Simulation summary

transition state of the gas-phase ligand exchange Ta(N(CH3)2)5 + BH3 → TaH(N(CH3)2)4 + BH2N(CH3)2, singlet path, step 2 of 2 by ωB97X-D3(BJ) -> Ta–N distance (bond broken in the reaction) 3.40 Å, Mayer bond order of the Ta–N bond broken in the reaction 0.03, B–H distance (bond broken in the reaction) 1.83 Å, Mayer bond order of the B–H bond broken in the reaction 0.20, r_Ta–H (bond formed during the reaction) 1.80 Å, Mayer bond order of the Ta–H bond formed in the reaction 0.78